DFT results

1. WRu3Ge4 (space group R3): DFT-r2SCAN DOS near EF (about ±0.4 eV) 0.582 states/eV per atom
2. Cu5Sn (space group F-43m), V_Cu⁰ (16-fold site), 24-atom cell: DFT-HSE06 DOS near EF (about ±0.4 eV) 0.334 states/eV per atom
3. Ti3Al7 (space group P-1): HSEsol DOS near EF (about ±0.4 eV) 0.342 states/eV per atom
4. PtTa2S6 (space group C2/m), Se_S (site 2 of 3), 1 in 18: HSE06+D3(BJ) DOS near EF (about ±0.4 eV) 0.060 states/eV per atom
5. La2Zn2In3 (space group P21/m): DFT-PBEsol DOS near EF (about ±0.4 eV) 0.511 states/eV per atom
6. CaNi2O5 (space group Cmcm), Cu substituting for Ni, 25% Cu: r2SCAN+rVV10 (remark: not the ground state) DOS near EF (about ±0.4 eV) 0.292 states/eV per atom, spin polarization near the Fermi level -7.58 %, largest local spin magnetic moment μ_spin 1.203 Bohr magnetons
7. B2 RhAl: SOGGA DOS near EF (about ±0.4 eV) 0.330 states/eV per atom
8. BaHfP2 (space group R-3m): DFT-HSE06 DOS near EF (about ±0.4 eV) 0.099 states/eV per atom
9. Y2CdGe2 (space group P4/mbm), Zn_Cd, 1 in 6: DFT-PBEsol DOS near EF (about ±0.4 eV) 0.320 states/eV per atom
10. Y3Ag2Si4 (space group C2/m), Al_Si (next to 2 Ag and 1 Si), 1 in 12: optPBE-vdW DOS near EF (about ±0.4 eV) 0.421 states/eV per atom
11. MoPt6Pd (space group P4/mmm), Au_Pt (next to 4 Pd and 8 Pt), 1 in 24: DFT-PBEsol DOS near EF (about ±0.4 eV) 0.967 states/eV per atom
12. SrPt3P (space group Pm): r2SCAN+rVV10 DOS near EF (about ±0.4 eV) 0.476 states/eV per atom
13. Ti10Ga6N (space group P-31m), Al_Ga, 8.33% Al: DFT-PBEsol DOS near EF (about ±0.4 eV) 0.928 states/eV per atom
14. Zr2InGa2 (space group P4/mbm): r2SCAN+SOC DOS near EF (about ±0.4 eV) 0.445 states/eV per atom
15. Ti6TaAlC4 (space group P-6m2), V_C⁰ (site 2 of 2), 48-atom cell: r2SCAN+D3(BJ)-ATM DOS near EF (about ±0.4 eV) 0.483 states/eV per atom
16. SrIrNiZn (space group R3m), Ni_i⁰, 32-atom cell: DFT-r2SCAN DOS near EF (about ±0.4 eV) 0.641 states/eV per atom
17. Ta3VMn2Os2 (space group I4mm): MS-PBEl DOS near EF (about ±0.4 eV) 0.746 states/eV per atom
18. Al4Zr2C5 (space group R-3m), Cl substituting for C (next to 3 Al and 3 Zr), 1 in 20: r2SCAN+D3(BJ) DOS near EF (about ±0.4 eV) 0.116 states/eV per atom
19. LaFeO3 (space group Imma), S_O (5-fold site), 4.17% S: r2SCAN+rVV10 (remark: doubtful: the run may have ended in a false, metastable or unconverged electronic or spin state) DOS near EF (about ±0.4 eV) 0.284 states/eV per atom, spin polarization near the Fermi level -42.70 %, total spin moment per cell 36.54 Bohr magnetons, largest local spin magnetic moment μ_spin 3.909 Bohr magnetons
20. MgCu2Zn3O6 (space group P31m): DFT-r2SCAN DOS near EF (about ±0.4 eV) 0.329 states/eV per atom, spin polarization near the Fermi level -81.20 %, largest local spin magnetic moment μ_spin 0.649 Bohr magnetons
21. BaMg2AgSi (space group I4mm), Si_Ag⁰, 25-atom cell: DFT-PBEsol DOS near EF (about ±0.4 eV) 0.397 states/eV per atom
22. CuTiGe (space group Pnma): DFT (LDA) DOS near EF (about ±0.4 eV) 0.639 states/eV per atom
23. NbW3S6Se2 (space group P3m1), P_Se (site 2 of 2), 1 in 8: GFN1-xTB (tight binding) DOS near EF (about ±0.4 eV) 0.382 states/eV per atom
24. LaYIn6 (space group P4/mmm), K_La, 1 in 4: TM DOS near EF (about ±0.4 eV) 0.477 states/eV per atom
25. antiperovskite Ni3InN, Sc_In, 1 in 8: optB88-vdW DOS near EF (about ±0.4 eV) 0.484 states/eV per atom
26. Hf3ZrMn2 (space group P4/mmm), V_Hf⁰ (4-fold site), 24-atom cell: DFT (LDA) DOS near EF (about ±0.4 eV) 1.399 states/eV per atom, spin polarization near the Fermi level -19.04 %, total spin moment per cell 3.869 Bohr magnetons, largest local spin magnetic moment μ_spin 0.805 Bohr magnetons
27. DyCoGa5 (space group P4/mmm): DFT-r2SCAN (remark: doubtful: the cells may be in different spin or electronic states, so their differences needn't come from the stated change) DOS near EF (about ±0.4 eV) 0.784 states/eV per atom, spin polarization near the Fermi level -64.08 %, largest local spin magnetic moment μ_spin 4.858 Bohr magnetons
28. TiTaC2 (space group R-3m): DFT-r2SCAN DOS near EF (about ±0.4 eV) 0.265 states/eV per atom
29. Ti2In2N (space group R-3m), In_Ti⁰, 35-atom cell: BEEF-vdW DOS near EF (about ±0.4 eV) 0.476 states/eV per atom
30. La2Rh3ZnP4 (space group P-4m2): MS-B86bl DOS near EF (about ±0.4 eV) 0.355 states/eV per atom
31. NbW3S2Se6 (space group Imm2): DFT-r2SCAN DOS near EF (about ±0.4 eV) 0.327 states/eV per atom
32. delta-Pd2Al3 (space group P-3m1), Li_Pd, 1 in 18: rev-vdW-DF2 DOS near EF (about ±0.4 eV) 0.243 states/eV per atom